| compound | space group | case | theory | calculated energy band gap [eV] |
|---|---|---|---|---|
| C₅HfTa₃W | I4mm, No. 107 | (1 1 0) slab, 8.9 Å film | HSE12s | 0.00 |
| Nb₁₀Ta | C2/m, No. 12 | (1 1 0) slab, 9.6 Å film | PBEsol | 0.00 |
| K₂Pt | Fm3̄m, No. 225 | (1 1 1) slab, 8.6 Å film | vdW-DF3-opt1 | 1.17 |
| CaRhSi | P4/nmm, No. 129 | (1 0 0) slab, 4.1 Å film | HISS | 0.00 |